{"compound": "Co3Pd9Te8", "space_group": "C2", "method": "DFT-r2SCAN", "maximum local magnetic moment [Bohr magnetons]": 1.77, "magnetic polarization J [T]": 0.03, "abs(P(E_F)) [%]": 5, "magnetic energy difference ΔE = E_other − E_FM (lowest-energy other order) [meV per magnetic atom]": -25}
{"compound": "rubidium nitride RbN", "space_group": "C2/m", "method": "r2SCAN+rVV10", "maximum local magnetic moment [Bohr magnetons]": 0.13, "magnetic polarization J [T]": 0.00, "abs(P(E_F)) [%]": 0.00, "magnetic energy difference ΔE = E_other − E_FM (lowest-energy other order) [meV per magnetic atom]": -10}
{"compound": "MnCo2CuInSi", "space_group": "Pmmn", "method": "DFT-r2SCAN", "remark": "the magnetic order is undecided", "maximum local magnetic moment [Bohr magnetons]": 3.23, "magnetic polarization J [T]": 0.75, "abs(P(E_F)) [%]": 58, "magnetic energy difference ΔE = E_other − E_FM (lowest-energy other order) [meV per magnetic atom]": 0.0}
{"compound": "Pt3C", "space_group": "P-1", "method": "DFT-r2SCAN", "maximum local magnetic moment [Bohr magnetons]": 0.22, "magnetic polarization J [T]": 0.10, "abs(P(E_F)) [%]": 9}
{"compound": "Ti2NbO5", "space_group": "C2", "method": "r2SCAN+U", "maximum local magnetic moment [Bohr magnetons]": 0.64, "magnetic polarization J [T]": 0.00}
{"compound": "magnesium vanadium oxide Mg7V5O12", "space_group": "Cm", "method": "r2SCAN+U", "maximum local magnetic moment [Bohr magnetons]": 2.20, "magnetic polarization J [T]": 0.00, "magnetic energy difference ΔE = E_other − E_FM (lowest-energy other order) [meV per magnetic atom]": -212}
{"compound": "Mg2Ni5Mn4Al2Ge5O24", "space_group": "P1", "method": "DFT-r2SCAN", "maximum local magnetic moment [Bohr magnetons]": 3.93, "magnetic polarization J [T]": 0.00, "magnetic energy difference ΔE = E_other − E_FM (lowest-energy other order) [meV per magnetic atom]": -40.7}
{"compound": "HfVZn2", "space_group": "P4/nmm", "method": "DFT-r2SCAN", "maximum local magnetic moment [Bohr magnetons]": 0.94, "magnetic polarization J [T]": 0.17, "abs(P(E_F)) [%]": 17, "magnetic energy difference ΔE = E_other − E_FM (lowest-energy other order) [meV per magnetic atom]": 4}
{"compound": "CaCu2MnTc4O12", "space_group": "Immm", "method": "r2SCAN+U+rVV10", "remark": "the magnetic order is undecided", "maximum local magnetic moment [Bohr magnetons]": 4.09, "magnetic polarization J [T]": 0.00, "magnetic energy difference ΔE = E_other − E_FM (lowest-energy other order) [meV per magnetic atom]": -189}
{"compound": "calcium aluminum tantalum sulfide CaAl2TaS6", "space_group": "P2_1", "method": "DFT-r2SCAN", "maximum local magnetic moment [Bohr magnetons]": 0.34, "magnetic polarization J [T]": 0.00, "magnetic energy difference ΔE = E_other − E_FM (lowest-energy other order) [meV per magnetic atom]": -26}
{"compound": "thallium osmium oxide TlOsO3", "space_group": "P-31c", "method": "DFT-r2SCAN", "maximum local magnetic moment [Bohr magnetons]": 1.15, "magnetic polarization J [T]": 0.00}
{"compound": "barium manganese fluoride Ba2MnF7", "space_group": "C2/c", "method": "r2SCAN+U", "maximum local magnetic moment [Bohr magnetons]": 3.26, "magnetic energy difference ΔE = E_other − E_FM (lowest-energy other order) [meV per magnetic atom]": -19}
{"compound": "Mn2Te2Se", "space_group": "Cmcm", "method": "r2SCAN+rVV10", "remark": "the magnetic order is undecided", "maximum local magnetic moment [Bohr magnetons]": 3.98, "magnetic polarization J [T]": 0.00, "abs(P(E_F)) [%]": 0.00}
{"compound": "FeInAsO", "space_group": "P4/nmm", "method": "DFT-r2SCAN", "maximum local magnetic moment [Bohr magnetons]": 2.87, "magnetic polarization J [T]": 0.00, "abs(P(E_F)) [%]": 0.00, "magnetic energy difference ΔE = E_other − E_FM (lowest-energy other order) [meV per magnetic atom]": -210.6}
{"compound": "intermetallic Nb5Co3", "space_group": "Im-3m", "method": "DFT-r2SCAN", "maximum local magnetic moment [Bohr magnetons]": 1.64, "magnetic polarization J [T]": 0.43, "abs(P(E_F)) [%]": 54, "magnetic energy difference ΔE = E_other − E_FM (lowest-energy other order) [meV per magnetic atom]": 33}
{"compound": "Mg3VNiCu", "space_group": "F-43m", "method": "DFT-r2SCAN", "maximum local magnetic moment [Bohr magnetons]": 1.62, "magnetic polarization J [T]": 0.12, "abs(P(E_F)) [%]": 15, "magnetic energy difference ΔE = E_other − E_FM (lowest-energy other order) [meV per magnetic atom]": -36}
{"compound": "manganese osmium zinc carbide Mn4Os2Zn2C", "space_group": "P4/mmm", "method": "DFT-r2SCAN", "maximum local magnetic moment [Bohr magnetons]": 3.00, "magnetic polarization J [T]": 1.31, "abs(P(E_F)) [%]": 11, "magnetic energy difference ΔE = E_other − E_FM (lowest-energy other order) [meV per magnetic atom]": 41}
{"compound": "BeCoS2", "space_group": "R3m", "method": "DFT-r2SCAN", "maximum local magnetic moment [Bohr magnetons]": 2.15, "magnetic polarization J [T]": 0.00, "magnetic energy difference ΔE = E_other − E_FM (lowest-energy other order) [meV per magnetic atom]": -180}
{"compound": "lithium iron aluminum telluride LiFeAlTe4", "space_group": "Pc", "method": "DFT-r2SCAN", "maximum local magnetic moment [Bohr magnetons]": 3.41, "magnetic polarization J [T]": 0.00, "abs(P(E_F)) [%]": 0.00, "magnetic energy difference ΔE = E_other − E_FM (lowest-energy other order) [meV per magnetic atom]": -228}
{"compound": "NiSnSb2S6", "space_group": "P2_1/c", "method": "r2SCAN+rVV10", "maximum local magnetic moment [Bohr magnetons]": 1.38, "magnetic polarization J [T]": 0.00, "magnetic energy difference ΔE = E_other − E_FM (lowest-energy other order) [meV per magnetic atom]": -22}
{"compound": "Cu2Si2O7", "space_group": "R3", "method": "r2SCAN+U", "remark": "the magnetic order is undecided", "maximum local magnetic moment [Bohr magnetons]": 1.20, "magnetic polarization J [T]": 0.15, "magnetic energy difference ΔE = E_other − E_FM (lowest-energy other order) [meV per magnetic atom]": -12}
{"compound": "intermetallic Y2CoNi9", "space_group": "Imm2", "method": "DFT-r2SCAN", "maximum local magnetic moment [Bohr magnetons]": 1.81, "magnetic polarization J [T]": 0.37, "abs(P(E_F)) [%]": 56, "magnetic energy difference ΔE = E_other − E_FM (lowest-energy other order) [meV per magnetic atom]": 24.1}
{"compound": "cobalt niobium molybdenum sulfide Co2NbMoS6", "space_group": "R-3m", "method": "r2SCAN+rVV10", "maximum local magnetic moment [Bohr magnetons]": 2.05, "magnetic polarization J [T]": 0.03, "abs(P(E_F)) [%]": 55, "magnetic energy difference ΔE = E_other − E_FM (lowest-energy other order) [meV per magnetic atom]": -62}
{"compound": "V4SiO10", "space_group": "P4_2/m", "method": "r2SCAN+U", "maximum local magnetic moment [Bohr magnetons]": 0.77, "magnetic polarization J [T]": 0.00, "magnetic energy difference ΔE = E_other − E_FM (lowest-energy other order) [meV per magnetic atom]": -10}